low-density a-InGaZnO$_{4}$ (ρ = 5.24 g/cm³), In atom (bonded to 6 O; 3.62 Å from the defect) at interstitial H (charge +1; as a hydroxyl; nearest metals Zn at 2.6 Å, Zn at 2.6 Å, In at 2.8 Å, In at 2.9 Å and Ga at 3.2 Å) by r2SCAN (remark: such values missed their lab check, which had only other elements; a learned potential made the glass) -> quadrupole coupling C_Q of ¹¹⁵In 128 MHz, field-gradient asymmetry η 0.20
amorphous In-Ga-Zn oxide (In:Ga:Zn = 2:1:1), In atom (neighbours O at 2.03, 2.04 and 2.09 Å; H at 1.75 Å; nearest metal Zn at 3.21 Å; 1.75 Å from the defect) at interstitial H (charge -1; as H on metal; nearest metals In at 1.7 Å, In at 2.1 Å, Zn at 2.5 Å, In at 3.2 Å and In at 3.4 Å) by HSE06 on r2SCAN geometries (remark: such values missed their lab check, which had only other elements; a learned potential made the glass; usually not the lowest form at this charge; includes a lasting rearrangement of the glass) -> quadrupole coupling C_Q of ¹¹⁵In 207 MHz, field-gradient asymmetry η 0.48